compound & symmetry & system & theory & remark & dissolution energy neglecting zero-point vibrations [eV] & ZPE-corrected solution energy [eV] \\
\hline
TiTaN2 & I41/amd & H trapped at a vacancy of N, H next to 3 Ti and 3 Ta, including the vacancy's formation, H taken from H2 gas, removed N referred to the pure element & DFT-r2SCAN & not checked against measurements; the real crystal is probably full of vacancies, unlike this ideal one & 1.37 & 1.42 \\